HSE06 on r²SCAN geometries gives an O atom (bonded to 1 In, 1 Ga and 2 Zn; 3.52 Å from the defect) at an O vacancy (charge 0; the missing O was bonded to 2 In and 1 Zn; nearest metals Zn at 1.7 Å, In at 1.8 Å, In at 2.2 Å, Zn at 2.7 Å and Zn at 3.1 Å) in am-InGaZnO4 (remark: such values missed their lab check; a learned potential made the glass) a quadrupole coupling C_Q of ¹⁷O of -3.01 MHz.
r²SCAN with semicore states predicts that an O atom (bonded to 2 In and 1 Ga at 1.92 to 2.24 Å) in amorphous indium-gallium oxide (1:1 In:Ga) (sample 1, generated by quenching, no defect introduced) (remark: such values missed their lab check; a learned potential made the glass) has a quadrupole coupling C_Q of ¹⁷O of 3.76 MHz.
r2SCAN meta-GGA predicts that an O atom (bonded to 1 Ga and 2 Zn; 2.53 Å from the defect) at interstitial H (charge -1; as H on metal; nearest metals Ga at 1.6 Å, Zn at 2.4 Å, Ga at 3.0 Å, Ga at 3.2 Å and Zn at 3.3 Å) in amorphous gallium-zinc oxide (1:1 Ga:Zn) (remark: such values missed their lab check; a learned potential made the glass; usually not the lowest form at this charge) has a quadrupole coupling C_Q of ¹⁷O of 5.50 MHz and a field-gradient asymmetry η of 0.70.
r2SCAN meta-GGA gives an O atom (bonded to 4 In; 2.88 Å from the defect) at interstitial H (charge -1; as H on metal; nearest metals In at 1.9 Å, In at 2.1 Å, In at 2.9 Å, In at 3.0 Å and Zn at 3.4 Å) in amorphous In-Ga-Zn oxide (In:Ga:Zn = 4:1:1) (remark: such values missed their lab check; a learned potential made the glass; usually not the lowest form at this charge) a quadrupole coupling C_Q of ¹⁷O of -2.45 MHz and a field-gradient asymmetry η of 0.57.
HSE06 on r²SCAN geometries predicts that an O atom (bonded to 3 In and 1 Zn; 2.95 Å from the defect) at an O vacancy (charge +2; the missing O was bonded to 3 In and 1 Ga; nearest metals In at 2.0 Å, In at 2.4 Å, In at 2.7 Å, Ga at 2.9 Å and In at 3.2 Å) in a-In–Ga–Zn–O with cation ratio In:Ga:Zn = 4:2:3 (remark: such values missed their lab check; a learned potential made the glass) has a quadrupole coupling C_Q of ¹⁷O of -1.77 MHz.
r2SCAN meta-GGA predicts that an O atom (bonded to 3 Ga and 1 Zn; 2.57 Å from the defect) at an O vacancy (charge 0; the missing O was bonded to 3 Ga; nearest metals Ga at 1.4 Å, Ga at 1.5 Å, Ga at 2.1 Å, Ga at 3.2 Å and Ga at 3.3 Å) in amorphous gallium-zinc oxide (5:1 Ga:Zn) (remark: such values missed their lab check; a learned potential made the glass) has a quadrupole coupling C_Q of ¹⁷O of 1.36 MHz and a field-gradient asymmetry η of 0.83.
LAK on r²SCAN geometries gives an O atom (bonded to 3 Ga at 1.83 to 1.93 Å) in am-Ga2O3 (sample 1, generated by quenching, no defect introduced) (remark: such values missed their lab check; a learned potential made the glass) a quadrupole coupling C_Q of ¹⁷O of 5.40 MHz.
HSE06 on r²SCAN geometries gives an O atom (bonded to 2 In, 1 Ga and 1 Zn at 1.85 to 2.32 Å) in a-In–Ga–Zn–O with cation ratio In:Ga:Zn = 1:3:2 (sample 7, generated by quenching, no defect introduced) (remark: such values missed their lab check; a learned potential made the glass) a quadrupole coupling C_Q of ¹⁷O of -2.90 MHz.
r2SCAN meta-GGA predicts that an O atom (bonded to 3 In and 1 Zn; to 4 In and 1 Zn without the defect; 3.34 Å from the defect) at an O vacancy (charge +2; the missing O was bonded to 4 In; nearest metals In at 2.1 Å, In at 2.2 Å, In at 2.4 Å, In at 2.8 Å and In at 3.6 Å) in amorphous In-Zn oxide (In:Zn = 5:1) (remark: such values missed their lab check; a learned potential made the glass) has a quadrupole coupling C_Q of ¹⁷O of -1.23 MHz and a field-gradient asymmetry η of 0.84.
HSE06 on r²SCAN geometries gives an O atom (bonded to 4 In; 3.11 Å from the defect) at interstitial H (charge -1; as a hydroxyl; nearest metals Zn at 2.4 Å, Zn at 2.5 Å, In at 2.6 Å, In at 2.6 Å and In at 2.8 Å) in amorphous In-Zn oxide (In:Zn = 1:2) (remark: such values missed their lab check; a learned potential made the glass; it may ionize in a larger cell; metals trap two of the electrons, and in HSE06 such forms are almost never as stable as charge +1; includes a lasting rearrangement of the glass) a quadrupole coupling C_Q of ¹⁷O of 4.42 MHz.
LAK on r²SCAN geometries predicts that an O atom (bonded to 3 In and 1 Ga at 1.85 to 2.23 Å) in a-In–Ga–Zn–O with cation ratio In:Ga:Zn = 10:1:1 (sample 4, generated by quenching, no defect introduced) (remark: such values missed their lab check; a learned potential made the glass) has a quadrupole coupling C_Q of ¹⁷O of 1.96 MHz.
HSE06 on r²SCAN geometries gives an O atom (bonded to 3 In and 1 Zn; 3.40 Å from the defect) at an O vacancy holding one H (charge -1; as H on metal; the missing O was bonded to 2 In and 2 Zn; nearest metals Ga at 1.6 Å, In at 1.6 Å, Zn at 2.1 Å, Ga at 3.2 Å and Zn at 3.4 Å) in a-In–Ga–Zn–O with cation ratio In:Ga:Zn = 3:1:1 (remark: such values missed their lab check; a learned potential made the glass; it may ionize in a larger cell; metals trap two of the electrons, and in HSE06 such forms are almost never as stable as charge +1) a quadrupole coupling C_Q of ¹⁷O of -1.89 MHz.